Computed values

Calculations on gas-phase DEA of MoCl5·py with loss of a neutral chlorine atom to give [MoCl4·py]⁻ (py: pyridine) with PBE0-D3(BJ)//ωB97X-D3(BJ) (remark: not checked against measurements) yield a thermochemical threshold energy at 0 K of -0.68 eV.
With ωB97M-V//ωB97X-D3(BJ), we obtain for the gas-phase dissociative ionization e⁻ + GeMe(NMe2) → GeMe + NMe2⁺ (rearranged) + 2 e⁻ (remark: not checked against measurements) a thermochemical threshold energy at 0 K of 9.00 eV.
Calculations on the gas-phase ion-pair formation e⁻ + Sb(NMe2)2 → Sb(NMe2)⁻ + NMe2⁺ (rearranged) + e⁻ with B2GP-PLYP-D3(BJ)//ωB97X-D3(BJ) (remark: not checked against measurements) yield a thermochemical threshold energy at 0 K of 6.84 eV.
Calculations on the gas-phase dissociative ionization e⁻ + MgCp(NEt2) → Mg(NEt2)⁺ (rearranged) + Cp + 2 e⁻ with r²SCAN-D4//ωB97X-D3(BJ) (remark: not checked against measurements) yield a thermochemical threshold energy at 0 K of 10.08 eV.
With ωB97M-V//ωB97X-D3(BJ), we obtain for the gas-phase ion-pair formation e⁻ + W(vtms)(CO)4 → W(CO)4⁻ + SiMe3(vinyl)⁺ + e⁻ (vtms: vinyltrimethylsilane) (remark: not checked against measurements) a thermochemical threshold energy at 0 K of 9.35 eV.
Calculations on the gas-phase dissociative ionization e⁻ + YCl2(OSiMe3) → YCl2 + OSiMe3⁺ (rearranged) + 2 e⁻ with CCSD(T)//ωB97X-D3(BJ) (remark: not checked against measurements) yield a thermochemical threshold energy at 0 K of 11.96 eV.
With r²SCAN-D4//ωB97X-D3(BJ), we obtain for the gas-phase dissociative ionization e⁻ + Pt(CO)2(NCMe) → Pt(CO)(NCMe) + CO⁺ + 2 e⁻ (NCMe: acetonitrile) (remark: not checked against measurements) a thermochemical threshold energy at 0 K of 14.85 eV.
With PBE0-D3(BJ)//ωB97X-D3(BJ), we obtain for the gas-phase dissociative ionization e⁻ + Mg(NH2)(NHtBu) → Mg(NH2)⁺ + NHtBu + 2 e⁻ (remark: not checked against measurements) a thermochemical threshold energy at 0 K of 10.32 eV.
Calculations on the gas-phase ion-pair formation e⁻ + Se(OH)(OtBu) → Se(OtBu)⁺ + OH⁻ + e⁻ with CCSD(T)//ωB97X-D3(BJ) (remark: not checked against measurements) yield a thermochemical threshold energy at 0 K of 9.36 eV.
Calculations on the gas-phase ion-pair formation e⁻ + CrO2Et2 → Cr(O)Et2⁺ (rearranged) + O⁻ + e⁻ with ωB97M-V//ωB97X-D3(BJ) (remark: not checked against measurements; unsure, as CCSD(T) disagrees; the double hybrid and the other functionals disagree) yield a thermochemical threshold energy at 0 K of 10.66 eV.
Calculations on the gas-phase dissociative ionization e⁻ + GaCl2(iPr-amd) → GaCl(iPr-amd)⁺ + Cl + 2 e⁻ (iPr-amd: N,N'-diisopropylacetamidinato) with r²SCAN-D4//ωB97X-D3(BJ) (remark: not checked against measurements) yield a thermochemical threshold energy at 0 K of 10.46 eV.
Calculations on the gas-phase dissociative ionization e⁻ + LaCl3(PMe3) → LaCl2(PMe3)⁺ + Cl + 2 e⁻ with PBE0-D3(BJ)//ωB97X-D3(BJ) (remark: not checked against measurements) yield a thermochemical threshold energy at 0 K of 10.45 eV.
With r²SCAN-D4//ωB97X-D3(BJ), we obtain for the gas-phase dissociative ionization e⁻ + LaCl3(NMe3) → LaCl3 + NMe3⁺ + 2 e⁻ (remark: not checked against measurements) a thermochemical threshold energy at 0 K of 8.90 eV.
With r²SCAN-D4//ωB97X-D3(BJ), we obtain for the gas-phase dissociative electron attachment e⁻ + Hf(OMe)4(thf) → Hf(OMe)4⁻ + THF (thf: tetrahydrofuran) (remark: not checked against measurements) a thermochemical threshold energy at 0 K of 1.16 eV.
Calculations on the gas-phase electron-impact dissociative ionization e + Ru(CO)3(OH2) → Ru(CO)3⁺ + H2O + 2e with CCSD(T)//ωB97X-D3(BJ) (remark: not checked against measurements; some of this molecule's thresholds have a large triples correction) yield a thermochemical threshold energy at 0 K of 8.52 eV.
With r²SCAN-D4//ωB97X-D3(BJ), we obtain for the gas-phase dissociative electron attachment e⁻ + VCl3(NHtBu) → VCl2(NHtBu) + Cl⁻ (remark: not checked against measurements) a thermochemical threshold energy at 0 K of 0.18 eV.